PdNiSi2 (Pmn21, No. 31) (+2% equibiaxial strain in (010), other strain components zero) was studied in LDA, where its density of states at the Fermi energy equals 0.301 states/eV per atom, its ΔE vs. the undeformed cell equals 12.50 meV/atom and its avg. in-plane stress (+ = tension) equals 7.360 GPa.
ordered GaP0.5Sb0.5 (R3m, No. 160) (in the In2PSb lattice) was studied in GGA-PBE, where its density of states at the Fermi energy equals 0.067 states/eV per atom.
MoGeSi (I4mm, No. 107) was studied in GGA-PBEsol, where its density of states at the Fermi energy equals 0.114 states/eV per atom.
LuNbC2 (R-3m, No. 166) was studied in r²SCAN, where its density of states at the Fermi energy equals 0.147 states/eV per atom.